At the HSE06 level, a vacancy–phosphorus defect pair (V_Si–P_Si) in alpha-quartz silica (net spin moment: 1 μB for charge -2, 0 μB for charge -3, metastable defect configuration for charge -2) (remark: one charge is never the lowest (negative U); an unsure charge correction; such values missed their lab check) shows an emission width at 0 K (electron capture at charge -2) of 0.62 eV and an emission width at 0 K (hole capture at charge -3) of 0.53 eV.
According to r2SCAN, Be on Ga's site next to a vacancy of As in zinc-blende GaAs (F-43m) (net spin 0 μB at charge +2 and 1 μB at charge +1) (remark: one charge is never the lowest (negative U); such values missed their lab check) has an emission width at 0 K (electron capture at charge +2) of 0.13 eV.
According to HSE06, arsenic incorporated on the indium sublattice in zinc-blende indium phosphide (μ_tot(q = +2) = 0 μB, μ_tot(q = +1) = 1 μB) (remark: such values missed their lab check) has an emission width at 0 K (electron capture at charge +2) of 0.20 eV and an emission width at 0 K (hole capture at charge +1) of 0.19 eV.
At the r2SCAN level, a vacancy–sulfur defect pair (V_O–S_O) in monoclinic hafnium oxide (3-fold Hf-coordinated O site (mean distance 2.08 Å) and 3-fold Hf-coordinated O site (mean distance 2.08 Å), total magnetic moment 1 μB for q = +1 and 0 μB for q = 0, metastable configuration for q = 0) (remark: the host also self-traps holes; such values missed their lab check) shows an emission width at 0 K (hole capture at charge 0) of 0.45 eV.
According to HSE06, phosphorus incorporated on the silicon sublattice in tetragonal zirconium silicate (I4₁/amd) (net spin moment: 1 μB for charge -2, 0 μB for charge -3, metastable defect configuration for charge -2) (remark: it has rearranged away from the named sites; one charge is never the lowest (negative U); such values missed their lab check) has an emission width at 0 K (hole capture at charge -3) of 0.56 eV.
At the DD-r2SCAN level, rhodium incorporated on the hafnium sublattice in HZO (Pc) (net spin moment: 1 μB for charge -4, 0 μB for charge -5, metastable defect configuration for charge -5) (remark: it has rearranged away from the named sites; one charge is never the lowest (negative U); the host also self-traps holes; such values missed their lab check) shows an emission width at 0 K (hole capture at charge -5) of 0.49 eV.
At the HISS level, interstitial ruthenium in 4H-silicon carbide (μ_tot(q = 0) = 0 μB, μ_tot(q = -1) = 1 μB) (remark: one charge is never the lowest (negative U); such values missed their lab check) shows an emission width at 0 K (hole capture at charge -1) of 0.28 eV.
At the DD-r2SCAN level, a fluorine–tin defect pair (Fᵢ–Sn_Si) in silicon-I (net spin moment: 1 μB for charge 0, 0 μB for charge -1, metastable defect configuration for charge 0) (remark: one charge is never the lowest (negative U); such values missed their lab check) shows an emission width at 0 K (electron capture at charge 0) of 0.16 eV.